Calculated properties

[Meep, on r2SCAN] La3Cu2In3 [C2/m]: WGP ER (λ = 365 nm) = 22.8 dB, wire-grid polarizer transmittance at 365 nm = 65 %
[Meep, on r2SCAN] Y3RuI3 [P21/m]: WGP ER (λ = 365 nm) = 16.3 dB, wire-grid polarizer transmittance at 365 nm = 70 %